DFT results

| Compound | Symmetry | Case | Method | Remark | Result |
|---|---|---|---|---|---|
| monoclinic BiSbO4 | C2/c, #15 | - | r2SCAN | - | ρ 7.69 g/cm³; cohesion energy 3.78 eV/atom |
| Pb3GeTe4 | P4/mmm, #123 | (211)-oriented surface | r2SCAN+rVV10 | perhaps lowered by a distortion | surface energy σ 0.3 J m-2 |
| In7AlSb8 | F-43m, #216 | - | r2SCAN+rVV10 | - | elongation of the Wulff polyhedron 1; degree of flatness of the equilibrium particle shape 1; average surface energy of the equilibrium crystal shape 0.587 J m-2; formation energy E_f of 5 nm NPs -0.041 eV/atom; Wadell sphericity of the Wulff polyhedron 0.94 |
| LiMnVO4 | Cmcm, #63 | - | HSE06 | - | theoretical Eg 3.8 eV |
| Y6Cu2Ag | P-62m, #189 | - | r2SCAN+rVV10 | - | cell volume per atom 25 Å³/atom |
| BiNbO4 | Pnna, #52 | Cl interstitial defect (Cl_i) | the study of a defect (r2SCAN, against HSE06's band edges) | - | defect formation enthalpy at mid-gap EF under the growth conditions most favourable to the defect 3.31 eV; formation energy of the interstitial with the Fermi level at midgap, referenced to the pure element 2.11 eV |
| LaNbSi | P4/nmm, #129 | - | r2SCAN | - | elongation of the Wulff polyhedron 1; degree of flatness of the equilibrium particle shape 2.797; fractional area of the dominant set of symmetry-equivalent faces on the Wulff polyhedron 55 %; average surface energy of the equilibrium crystal shape 0.92 J m-2; formation energy E_f of 5 nm NPs -0.402 eV/atom; Wadell sphericity of the Wulff polyhedron 0.78 |
| Bi8CuSi7O28 | P1, #1 | - | r2SCAN | - | cell volume per atom 14 Å³/atom |
| Bi3O2Se3 | I4/mmm, #139 | - | HSE06 | - | theoretical direct band gap 0.91 eV; theoretical band gap including spin-orbit coupling 0.38 eV |
| ScCoAl | Amm2, #38 | - | r2SCAN | the magnetic order is undecided | net magnetization 0.0 μ_B/atom |
| Ag2MgGaF7 weberite | - | - | HSE06 | - | theoretical direct band gap 3.86 eV |
| Mg2In2Te5 | P-3m1, #164 | - | HSE06 | - | theoretical Eg 1.1 eV |